According to WC, NaScSe2 (space group R-3m) has a calculated smallest direct gap of 1.887 eV. According to MACE-MPA-0 (machine-learned potential), ScZrSi4 (space group F-43m) has a volume of 15.8 Å³/atom. At the PET-OMat-S (machine-learned potential) level, ordered Rb0.5Li0.5Br (space group R-3m) shows an energy of formation of -1.69 eV/atom. At the HSE level, AuZn (space group P-6m2) (fixed AuAl cell) shows a lowest optical phonon at the zone centre (negative if imaginary) of 143.5 cm⁻¹.